{"formula": "DyCeFe2Si2", "sg": "P4mm", "xc": "PET-OMat-S (machine-learned potential)", "formation enthalpy [eV/atom]": -0.62}
{"formula": "AuScF4", "sg": "R-3m", "xc": "DFT (PBEsol)", "formation enthalpy [eV/atom]": -2.55}
{"formula": "NbW2IrO8", "sg": "Cmmm", "xc": "DFT-LDA", "remark": "doubtful: it includes the strain energy of another functional's geometry", "formation enthalpy [eV/atom]": -2.17}
{"formula": "LuScTa2O8", "sg": "P2", "xc": "WC", "remark": "doubtful: it includes the strain energy of another functional's geometry", "formation enthalpy [eV/atom]": -3.25}
{"formula": "Cu3CS", "sg": "Pmmm", "xc": "DFT-LDA", "formation enthalpy [eV/atom]": 0.53}
{"formula": "FeCo", "sg": "Imma", "xc": "MACE-MPA-0 (machine-learned potential)", "formation enthalpy [eV/atom]": -0.02}
{"formula": "TaAl3 (tantalum trialuminide)", "sg": "I4/mmm", "xc": "optB88-vdW", "formation enthalpy [eV/atom]": -0.23}
{"formula": "W3Fe2C", "sg": "P4132", "xc": "DFT (PBE)", "formation enthalpy [eV/atom]": 0.04}
{"formula": "Al4Sb3As", "sg": "P-43m", "xc": "DFT-LDA", "formation enthalpy [eV/atom]": -0.25}
{"formula": "InGaSb2", "sg": "P3m1", "xc": "r2SCAN meta-GGA", "formation enthalpy [eV/atom]": -0.21}
{"formula": "SrZrAl8", "sg": "C2/m", "xc": "PET-OMat-S (machine-learned potential)", "formation enthalpy [eV/atom]": -0.14}
{"formula": "Na2TaNbO6", "sg": "R3", "xc": "DFT (PBE)", "remark": "doubtful: it includes the strain energy of another functional's geometry", "formation enthalpy [eV/atom]": -2.56}
{"formula": "SbTaP2I2", "sg": "P-6m2", "xc": "rev-vdW-DF2", "remark": "doubtful: it includes the strain energy of another functional's geometry", "formation enthalpy [eV/atom]": -0.20}
{"formula": "InAlGa2As2Bi2", "sg": "Pm", "xc": "DFT (PBEsol)", "formation enthalpy [eV/atom]": -0.07}
{"formula": "SrAl2HfO6", "sg": "Imm2", "xc": "DFT (PBEsol)", "remark": "doubtful: it includes the strain energy of another functional's geometry", "formation enthalpy [eV/atom]": -3.11}
{"formula": "Ba2TiSnO6", "sg": "Amm2", "xc": "DFT (PBEsol)", "formation enthalpy [eV/atom]": -2.74}